{"compound": "gas-phase dissociative electron attachment e⁻ + Si(NEtMe)(OMe)2 → Si(OMe)2 + NEtMe⁻", "method": "r2SCAN-D4//ωB97X-D3(BJ)", "remark": "not checked against measurements", "0 K thermochemical threshold energy [eV]": 1.47}
{"compound": "a-InZnO (In:Zn = 1:1)", "system": "O atom (bonded to 4 In; 3.84 Å from the defect) at an O vacancy holding one H (charge +1; as H on metal; the missing O was bonded to 4 In; nearest metals In at 2.1 Å, In at 2.2 Å, In at 2.8 Å, Zn at 3.2 Å and In at 3.2 Å)", "method": "DFT (r2SCAN)", "remark": "such values missed their lab check; a learned potential made the glass; includes a lasting rearrangement of the glass", "¹⁷O quadrupolar coupling constant C_Q [MHz]": 2.74, "EFG asymmetry parameter η": 0.17}
{"compound": "one N atom replacing one O atom in amorphous In-Zn oxide (In:Zn atomic ratio 1:3)", "system": "at an O site originally bonded to Zn at 1.96 Å, Zn at 1.96 Å, Zn at 1.99 Å, In at 2.18 Å", "method": "hybrid DFT (HSE06)", "remark": "a learned potential made the glass; not checked against measurements, and a related check on crystals missed; a single hole may be bound too weakly; one site in one model; may include the glass's own relaxation", "effective U of the defect [eV]": 0.26}
{"compound": "rutile TiO2 with 4 interstitial H and 1 Ti vacancy in 16 formula units", "system": "lowest arrangement found, stress-free, space group Cm, the ideal rutile cell's axes a ≤ b, single domain at 0 K and fixed strain", "method": "DFT-PBEsol", "remark": "the same calculation in r2SCAN+rVV10 missed its lab check; a very soft mode makes the permittivity uncertain along one axis; functionals disagree over twofold along one direction; functionals disagree on whether it's polar; the cell is polar, so this may be a frozen ferroelectric's response; undoped rutile TiO2 comes out much too soft", "smallest eigenvalue of the static dielectric tensor": 145, "middle principal value of the diagonalised static permittivity tensor": 188, "largest eigenvalue of the static dielectric tensor": 1070}
{"compound": "GaN (wurtzite), Sb content 33.3% of cation sites", "system": "stress-free, one quasi-random Ga32Sb16N48 cell, single domain", "method": "r2SCAN+rVV10", "remark": "not checked against measurements", "elastic constant C11 [GPa]": 223, "elastic constant C12 [GPa]": 89, "elastic constant C13 [GPa]": 82, "elastic constant C33 [GPa]": 145, "elastic constant C44 [GPa]": 48}
{"compound": "transition state in the aqueous cleavage of the Si-H bond of SiH(SiH3)2-H (a cluster model of silicon) by acid hydrolysis with H3O⁺", "system": "3 further explicit waters, etchant at 1 mol/L, direct path with no adduct; at this point: Si-O forms, Si-H breaks and 2 H transfers", "method": "ωB97M-V/SMD//B3LYP-D4", "Si-H Wiberg bond order (bond to the leaving group)": 0.38, "partial charge on the central Si from IAO population analysis [e]": 0.41, "IAO-derived partial atomic charge on the H being displaced [e]": -0.19, "WBI of the forming Si–O bond": 0.33}
{"compound": "clean W(110)", "system": "reaction EtOH → C2H5O* + H* (by C-H scission; EtOH = ethanol), 1.13 nm² cell", "method": "RPBE//r2SCAN+rVV10", "remark": "not checked against measurements", "reaction energy to the adsorbed products relative to the separated reactants (annealed surface) [eV]": -0.49}
{"compound": "polar orthorhombic (Pca21) HfO2 with Al on 12.5% of the cation sites and compensating vacancies on 3.12% of the O sites", "system": "(111) film at 0% biaxial strain, one quasi-random Hf28Al4O62 cell", "method": "DFT (r2SCAN)", "remark": "not checked against measurements; a more distorted form of the stress-free polar phase is lower", "a lattice parameter [angstrom]": 5.272, "b-axis lattice parameter [angstrom]": 4.974, "c [angstrom]": 5.041}
{"compound": "a-InGaZnO (In:Ga:Zn = 4:1:1)", "system": "In atom (neighbours O at 2.05, 2.12, 2.15, 2.15 and 2.19 Å; nearest metal In at 3.03 Å), defect-free, quenched sample 4", "method": "HSE06 ΔSCF on r2SCAN geometries", "remark": "not checked against measurements; a learned potential made the glass", "indium 3d core-level binding energy minus its mean value in the film without defects [eV]": 0.05}
{"compound": "reaction MoCp(CO)2(NO)* + O* → MoCp(CO)(NO)* + CO2* on Mo(321)", "method": "rev-vdW-DF2", "remark": "this method puts whole depositions too far uphill", "reaction energy E_rxn, non-interacting separate adsorbates [eV]": 0.98}
{"compound": "bixbyite In2O3", "space_group": "Ia-3", "system": "substitutional Sn impurity at the In site (SnIn), S6-symmetric In site, charge +1, no free-carrier scattering, 1e20 defects/cm³", "method": "r2SCAN + T-matrix and Boltzmann transport", "remark": "this method missed its lab check on dopants that give free carriers; the defect's scattering is probably a little low", "avg. phonon-defect scattering rate (ΔIFC only, f = 0.5 THz) [ns⁻¹]": 0.0021, "avg. phonon-defect scattering rate (ΔIFC only, f = 1 THz) [ns⁻¹]": 0.032, "avg. phonon-defect scattering rate (ΔIFC only, f = 1.5 THz) [ns⁻¹]": 0.16, "avg. phonon-defect scattering rate (ΔIFC only, f = 2 THz) [ns⁻¹]": 0.54, "avg. phonon-defect scattering rate (ΔIFC only, f = 3 THz) [ns⁻¹]": 5.7, "avg. phonon-defect scattering rate (ΔIFC only, f = 4 THz) [ns⁻¹]": 13}
{"compound": "gaseous CoCp(CO)⁻", "system": "doublet, anion of: carbonyl(cyclopentadienyl)cobalt", "method": "ωB97X-D3(BJ)", "Hirshfeld charge q(Co) [e]": -0.08, "sum of Hirshfeld atomic charges over the C5H5 ligand [e]": -0.49, "net Hirshfeld charge on coordinated CO [e]": -0.42, "Hirshfeld spin density on Co": 1.31, "Hirshfeld ρ_spin(Cp)": 0.03, "Hirshfeld spin population of the CO ligand": -0.34}
{"compound": "reaction cyclo[CH(SiI3)CHCHCHCH]* → cyclo[CH(SiI2)CHCHCHCH]* + I* on Si-terminated NbSi2(10-12)", "method": "harmonic transition-state theory on RPBE//rev-vdW-DF2", "remark": "the surface itself rearranges; the barrier may be too low, as DFT didn't follow the whole path", "log10 of the probability of reaction per surface impingement from the gas at 300 °C": -15.6}
{"compound": "AlEt3 adsorbed on α-cristobalite SiO2(101) with 4.9 single silanols per nm²", "system": "coverage 0.61 per nm², intact", "method": "r2SCAN+rVV10", "remark": "this method missed its lab check; counts from the monomer, though the vapour can be largely dimers", "adsorbate binding energy Eb (more negative = stronger binding) [eV]": -1.34}
{"compound": "shorted capacitor of polar (Pca21) Hf0.5Zr0.5O2 (001) on W(110) and under Mo(110)", "system": "8 cation planes thick, ordered alloy, bcc W and bcc Mo strained to fit the film, abrupt single-domain model, polarization counted from cubic fluorite, polarized away from the top interface", "method": "r2SCAN+rVV10", "remark": "not checked against measurements; sensitive to the k-mesh", "out-of-plane electric field E_film (negative if opposed to the polarization P) [MV/cm]": 1.2}
{"compound": "orthorhombic ZrSi", "space_group": "Cmcm", "system": "Si_Zr-V_Zr pair", "method": "r2SCAN + transition-state theory with r2SCAN vibrations", "remark": "this method missed its lab check on diffusion in compounds; a lower path may exist", "log10 Dd ∥ c (defect diffusivity in cm²/s, T = 300 °C)": -26.4}
{"compound": "a-InGaZnO4 model prepared by cooling at 3 K/ps", "system": "Zn atom (neighbours O at 1.94, 1.98 and 2.02 Å; nearest metal Ga at 2.84 Å; 2.06 Å from the defect) at an O vacancy holding one H (charge 0; as H on metal; the missing O was bonded to 1 In, 1 Ga and 2 Zn; nearest metals Ga at 1.8 Å, Zn at 2.1 Å, In at 2.4 Å, Zn at 2.5 Å and Ga at 3.5 Å)", "method": "LAK on r2SCAN geometries", "remark": "not checked against measurements; a learned potential made the glass; it may ionize in a larger cell; the isotropic part lacks core polarization; this form is never the stable one in HSE06", "isotropic value of the ⁶⁷Zn hyperfine A tensor [MHz]": 204, "⁶⁷Zn HFC tensor principal value of least magnitude [MHz]": 193, "intermediate-magnitude principal value of the ⁶⁷Zn hyperfine tensor [MHz]": 194, "⁶⁷Zn hyperfine coupling Azz (largest-magnitude principal value) [MHz]": 224}
{"compound": "reaction Rh(chd)* → Rh(cyclo[CH2CHCHCHCHCH])* + H* on Rh(211)", "system": "chd: 1,3-cyclohexadiene", "method": "harmonic transition-state theory on r2SCAN+rVV10//rev-vdW-DF2", "remark": "the same calculation in rev-vdW-DF2 missed its lab check on barriers; the slab's lower magnetic state isn't used", "log10 of the forward rate constant in s⁻¹ at 200 °C": 10.9, "log10 of the forward rate constant in s⁻¹ at 300 °C": 11.2, "log10 of the forward rate constant in s⁻¹ at 400 °C": 11.5, "common logarithm of the rate constant of the back reaction in s⁻¹ per site, at 300 °C and unit coverages": 5.7}
{"compound": "substitutional Zn atom in the topmost atomic layer of the stepped Ru(10-15) surface", "method": "r2SCAN+rVV10 on rescaled rev-vdW-DF2 geometries", "remark": "the same calculation in rev-vdW-DF2 missed its lab check on pure metals", "E_f(Zn_Ru) with respect to solid Zn and Ru [eV]": -1.22, "seg. energy (ref. like site at depth 3.9 Å, negative favors this site) [eV]": -1.56}
{"compound": "reaction Al(N(CH3)2)(Cp)* → Al(Cp)* + N(CH3)2* on Al-terminated Al3Ta(110)", "method": "optB88-vdW//rev-vdW-DF2", "remark": "this method puts whole depositions too far uphill", "reaction energy E_rxn, non-interacting separate adsorbates [eV]": 0.42}
{"compound": "hexagonal MoP", "space_group": "P-6m2", "system": "free-standing (0001) nanofilm (thickness 1.75 nm), 11 atomic layers, both faces Mo-terminated, with 5.5 F atoms/nm² adsorbed in an ordered layer on the top face, 300 K, current along [11-20]", "method": "DFT (r2SCAN)", "remark": "not checked against measurements", "conductance per unit width in the ballistic limit [G₀/nm]": 12.1, "ballistic Landauer conductance per cross-sectional area G/A [×10¹⁵ S/m²]": 0.534, "Sharvin conductance per unit area relative to the bulk value": 0.891, "ratio of electrical conductivity to that of the bulk for a common constant relaxation time": 0.511, "ballistic conductance normalised by that of the bare film for the same transport direction": 0.966}
{"compound": "Mo vacancy on Al-terminated A15 Mo3Al(210)", "system": "ideal cut, lowest-energy termination", "method": "DFT-PBEsol", "remark": "not checked against measurements; this ideal face wouldn't be stable in equilibrium", "E_f^eff at 300 °C (relative to stoichiometric bulk) [eV]": -0.13}
{"compound": "Si(NH2)3-NH2 + H3PO4 reaction in water (Si–N bond breaking, silicon nitride cluster model)", "system": "3 further explicit waters, etchant at 1 mol/L, a second alternative to the lowest path found, associative path", "method": "DLPNO-CCSD(T)/CBS//B3LYP-D4 plus ωB97M-V/SMD solvation", "remark": "this method missed its lab check; ωB97M-V's Si-N barriers are far below those from measured etch rates", "Gibbs free energy of activation ΔG‡ at 25 °C for the greatest climb from the reactants or any previously reached minimum [kJ mol⁻¹]": 47.8}
{"compound": "the gas-phase dissociative ionization e⁻ + Hf(NMe2) → Hf + NMe2⁺ + 2 e⁻", "method": "CCSD(T)//ωB97X-D3(BJ)", "remark": "not checked against measurements; an atom's spin-orbit lowering may be too small; a ground state's spin is unsure; the ion is taken intact, though it has a lower isomer", "0 K thermochemical threshold energy [eV]": 12.96}
{"compound": "monoclinic Ca6Cu2Sn7", "space_group": "C2/m", "system": "r2SCAN structure, axes b < c < a", "method": "LAK + Boltzmann transport with a constant mean free path", "remark": "the same calculation in r2SCAN missed its lab check; so anisotropic that a polycrystal's value can lie far from the mean", "apparent carrier conc. n_Hall at 295 K (from magnitude of avg. RH) [×10²² cm⁻³]": 0.573, "ratio of Hall mobility to mean free path (in nm) at 295 K [cm2/V·s]": 3.66}
{"compound": "HfO2 in the antipolar orthorhombic phase, space group Pbca (No. 61)", "system": "clamped to the polar phase's (001) plane at -2% biaxial strain, in its own lowest orientation", "method": "DFT (LDA)", "remark": "not checked against measurements", "smallest of the three pseudocubic lattice parameters [angstrom]": 4.878, "intermediate edge length of the pseudocubic cell [angstrom]": 5.079, "length of the longest pseudocubic cell edge [angstrom]": 5.181}
{"compound": "rutile TiO2 with 1 Ti replaced by Al and 1 by Ta in a supercell of 8 formula units", "system": "lowest arrangement found, (101) film clamped to the lattice of RuO2, space group P1, the ideal rutile cell's axes", "method": "r2SCAN+rVV10", "remark": "this method missed its lab check; for one orientation of the dopants; r2SCAN+rVV10 missed a lab check of how strain shifts anatase's soft mode; undoped rutile TiO2 comes out much too soft", "polar soft-mode frequency ωSM along a [cm⁻¹]": 111, "frequency of the b-polarised soft phonon [cm⁻¹]": 120, "soft TO mode frequency for E ∥ c [cm⁻¹]": 225, "proportion of the ionic dielectric response along a arising from the soft phonon": 0.20, "proportion of the ionic dielectric response along b arising from the soft phonon": 0.37, "fraction of the c-axis ionic permittivity due to the soft mode": 0.48}
{"compound": "Si36N22C28H54 model of a-SiCN:H at 39 at% H", "system": "reaction Si-N + H2O → Si-OH + H-N of one molecule with one Si-N bond, at one 1.79 Å bond picked for a low product, with the attacked Si bonded to 4 N, and the leaving N to 3 Si at angles of 112° and 127° to the bond", "method": "r2SCAN on r2SCAN+rVV10 geometries", "remark": "the same calculation in r2SCAN+rVV10 missed its lab check on reaction energies; the glass is a bond-switching model", "ΔE_rxn (vs. free molecule + empty glass, negative = favourable) [eV]": -1.59}
{"compound": "gas-phase dissociation RhCp(C2Me2)(CO)⁺ → RhCp(C2Me2)⁺ + CO", "system": "C2Me2: 2-butyne", "method": "ωB97M-V//ωB97X-D3(BJ)", "remark": "not checked against measurements", "fragmentation energy at 0 K [eV]": 1.40}
{"compound": "reaction SiC* → C* + Si* on Si-terminated TaSi2(10-12)", "method": "rev-vdW-DF2", "remark": "not checked against measurements; the surface itself rearranges", "reaction energy E_rxn, non-interacting separate adsorbates [eV]": 0.96}
{"compound": "overall reaction Ni(CH2CHCH2)2 (g) + Si2H6 (g) → NiSi2 (s) + 3C2H2 (g) + 5H2 (g)", "method": "r2SCAN+rVV10//rev-vdW-DF2", "remark": "this method missed its lab check, putting depositions too far uphill", "ΔEel for the reaction [eV]": 5.10, "thermodynamic driving force as ΔG of reaction at 200 °C, each gas at 1 bar [eV]": 0.77, "thermodynamic driving force as ΔG of reaction at 300 °C, each gas at 1 bar [eV]": 0.01, "thermodynamic driving force as ΔG of reaction at 400 °C, each gas at 1 bar [eV]": -0.76}
{"compound": "beta-Si3N4", "space_group": "P63/m", "system": "C on Si's site next to a vacancy of N, charge -2, spin 1/2, on the N site with 3 Si at a mean 1.74 Å, about C1 symmetry, nucleus: Si with 4 N at 1.73 to 1.76 Å, 2.9 Å from the atom with the most spin", "method": "PBEsol on HSE06 geometries", "remark": "the isotropic part lacks core polarization", "isotropic hyperfine constant a(²⁹Si) [MHz]": -26.2, "axial component b of the ²⁹Si hyperfine tensor (A∥ = a + 2b) [MHz]": -2.44}